DFT results

Compound  Symmetry  Functional  max. d_SHG (all polarizations parallel, λ = 1064 nm) [pm/V]  Kurtz–Perry effective NLO coefficient d_KP at a fundamental wavelength of 1064 nm [pm/V]  NLO FOM d²/n³ (phase-matched, 1064 nm) [pm²/V²]  Effective nonlinear coefficient d_eff at 1064 nm in the optimum phase-matching direction [pm/V]
SrNb2V2O11  Cm  at 1064 nm, r²SCAN carried to HSE06's gap by Miller's rule  2.99  1.60  0.19  1.24
LiCaRhH6  F-43m  at 1064 nm, r²SCAN carried to HSE06's gap by Miller's rule  2.61  1.91  0.00  0.00